Computed values

low-density amorphous structure of InGaZnO4 at 5.24 grams per cubic centimetre, 96 O atoms, sample 8, generated by quenching, no defect introduced by r²SCAN with semicore states (remark: such values missed their lab check; a learned potential made the glass) => mean size of the quadrupole coupling C_Q of ¹⁷O (over all) 4.10 MHz, mean size of the quadrupole coupling C_Q of ¹⁷O (over the 68 bonded to 3 metals) 4.86 MHz, mean size of the quadrupole coupling C_Q of ¹⁷O (over the 28 bonded to 4 metals) 2.25 MHz